DFT results

Crystal  Space group  System  Functional  Result
V5MnFe4  P4/mmm  -  rVV10  theoretical energy gap 0.00 eV
Ge2H12B2N2  No. 14  at 4 GPa  r2SCAN+rVV10  effective mass of electrons 0.56 m_e
W3Ti5CN3  No. 44  at 2 GPa  r2SCAN meta-GGA  mean density of states in a window of roughly ±0.4 eV centred on E_F 0.578 states/eV per atom
IrCr8  No. 139  -1.5% uniaxial strain along [001]  MVS  mean density of states in a window of roughly ±0.2 eV centred on E_F 0.969 states/eV per atom